## orthorhombic (Pca2_1) Hf0.5Zr0.5O2(111) ferroelectric capacitor with Ru(0001) electrodes at zero bias, 6 cation planes thick, ordered alloy, hcp Ru strained to fit the film, abrupt single-domain model, polarization counted from cubic fluorite, polarized from bottom to top, with one added H atom in the top electrode, one per 45 Å², neutral cell
PBEsol on r2SCAN+rVV10 geometries results
remark: not checked against measurements
formation energy of the added H (relative to H2 at 0 K, uncorrected): -0.07 eV